Simulation summary

PbAs2O6 (space group P-31m) was studied in PBE, where its density equals 6.309 g/cm³, its mean distance to the nearest neighbour equals 1.952 Å, its lattice constant a equals 4.976 Å, its lattice constant c equals 5.561 Å and its mean distance from As to its 6 nearest neighbours equals 1.873 Å. In the lab, it shows a density of 6.42 g/cm³ (288 K) and a = 4.87, c = 5.49 Å (PbSb2O6 type).

monoclinic AgPS<sub>3</sub>(110) (space group No. 12) (17.0 Å film) was studied in vdW-DF-cx, where its electron affinity equals 4.11 eV.

Within r2SCAN, Si substituting for B in cristobalite-type BPO4 (space group I-4) (1 in 5) is found to have a net spin moment of the cell of 1 μB and a largest spin moment on one atom of 0.260 μB.

chalcopyrite AgGaS<sub>2</sub>(110) (4.1 Å film) was studied in PBE, where its electron affinity equals 3.90 eV.

Within PET-MAD-S 1.6 (machine-learned potential), the (010) surface of PdSn (space group Pnma) (8.0 Å film) is found to have a surface energy of 1.11 J/m2.

monoclinic Sc<sub>2</sub>Al<sub>3</sub>InN<sub>6</sub> (space group No. 12) was studied in PET-MAD-S 1.6 (machine-learned potential), where its formation energy equals -1.26 eV/atom.

CrB-type VB(001) (space group No. 63) (10.4 Å film) was studied in LDA (remark: doubtful: it includes the strain energy of another functional's geometry), where its surface energy equals 4.43 J/m2.

hexagonal CuS was studied in PBE, where its density of states within about 0.4 eV of the Fermi level equals 0.332 states/eV per atom.

Within PBEsol, orthorhombic ordered CdS<sub>0.5</sub>Te<sub>0.5</sub> (space group No. 31) is found to have a shear modulus (Hill average) of 15.60 GPa, a Young's modulus (Hill average) of 42.35 GPa, a Poisson's ratio (Hill average) of 0.358, a longitudinal speed of sound in a polycrystal of 3.583 km/s, a transverse speed of sound in a polycrystal of 1.687 km/s and an elastic Debye temperature of 183.7 K.

monoclinic Sb<sub>3</sub>GaSeS<sub>3</sub>Te<sub>2</sub> (space group No. 8) was studied in r²SCAN+D3(BJ), where its formation energy equals -0.28 eV/atom.

A neutral magnesium vacancy (VMg) (3-fold site) in rhombohedral Mg<sub>2</sub>Sn<sub>2</sub>As<sub>3</sub> (space group No. 160) (28-atom cell) was studied in PW91, where its density of states within about 0.4 eV of the Fermi level equals 0.359 states/eV per atom.

Within r2SCAN, tin incorporated on the bismuth sublattice (SnBi) (3-fold site) in monoclinic Bi<sub>2</sub>Pd (6.25% Sn) is found to have a lattice constant a of 12.80 Å, a lattice constant b of 4.290 Å, a lattice constant c of 5.725 Å, a mean distance from the doped site to its 3 nearest neighbours of 2.813 Å and a change in volume per atom of -0.887 %.

trigonal GaAlNP(11-20) (space group No. 156) (5.3 Å film) was studied in PBEsol, where its ionization potential equals 5.43 eV.

orthorhombic AgCu<sub>2</sub>Sn (space group No. 63) was studied in PBEsol, where its volume equals 15.3 Å³/atom.

Within LDA, monoclinic TaMoSe<sub>4</sub> (space group No. 8) is found to have a density of states within about 0.2 eV of the Fermi level of 0.538 states/eV per atom.

A neutral H vacancy (site 1 of 2) in a sheet of CaH4CdO4 (20-atom cell) was studied in HSE06@PBE, where its theoretical gap between filled and empty levels equals 2.339 eV, its net spin moment of the cell equals 1 μB and its largest spin moment on one atom equals 0.455 μB.